{"compound": "amorphous In-Ga-Zn-O (In:Ga:Zn = 4:1:1)", "system": "In atom (bonded to 5 O; 3.21 Å from the defect) at interstitial H (charge -1; as H on metal; nearest metals Zn at 1.6 Å, In at 2.4 Å, Ga at 2.9 Å, In at 3.0 Å and In at 3.0 Å)", "method": "LAK on r2SCAN geometries", "remark": "such values missed their lab check, which had only other elements; a learned potential made the glass; usually not the lowest form at this charge", "QCC C_Q for In-115 [MHz]": -219}
{"compound": "amorphous In-Zn oxide (In:Zn = 1:2)", "system": "In atom (bonded to 5 O and 1 H; to 6 O without the defect; 2.10 Å from the defect) at an O vacancy holding two H (charge +2; as one H on metal and a hydroxyl; the missing O was bonded to 1 In and 3 Zn; nearest metals Zn at 1.9 Å, Zn at 2.0 Å, In at 2.2 Å, Zn at 2.2 Å and Zn at 2.8 Å)", "method": "LAK on r2SCAN geometries", "remark": "such values missed their lab check, which had only other elements; a learned potential made the glass", "QCC C_Q for In-115 [MHz]": 128}